Simulation summary

With AM05, we obtain for a (010)-oriented ordered Mg0.25Cd0.5Hg0.25Se surface (Cm, monoclinic) (film thickness 6.4 Å) a calculated bandgap of 1.70 eV.